Fm-3m Co2FeAl(111) on P-3m1 La2O3(0001) by r2SCAN+rVV10 with HSE06 band edges (remark: this method failed a lab check: a barrier's change between two metals on one substrate) -> electron barrier 1.34 eV, hole barrier 3.94 eV
Cc Cu2SiSe3(010)/F-43m gallium antimonide (110) junction by r2SCAN+rVV10 -> work of separation 0.518 J/m², shortest distance across 2.41 Å, interface dipole 0.441 eV
P-31m CdAs2O6(10-11) on P63/mmc MoTe2(0001) by r2SCAN+rVV10 with HSE06 band edges -> valence offset (film less substrate) -3.74 eV, conduction offset (film less substrate) -0.726 eV
P4_2/mnm germanium dioxide (100)/Fm-3m calcium telluride (100) junction by r2SCAN+rVV10 -> work of separation 0.906 J/m², shortest distance across 2.27 Å, interface dipole 1.87 eV
amorphous Al0.5Sc0.5O0.91N0.39 on 4H-SiC by r2SCAN with hybrid band edges (remark: a learned potential made the glass; this method failed a lab check: barrier for electrons) -> electron barrier 0.725 eV
amorphous SiO2/HfO2 with an oxide layer of 75% Ta and 25% W by r2SCAN (remark: a learned potential made the glass) -> threshold shift -0.271 V, added thickness 3.59 Å, energy per cation from its crystalline oxide 0.183 eV
Fm-3m titanium nitride (100)/I4/mmm neodymium oxytelluride (103) junction by r2SCAN+rVV10 -> shortest distance across 2.03 Å, interface dipole -0.0497 eV
tantalum on InAlAs2(001) by r2SCAN -> interface energy 0.266 J/m²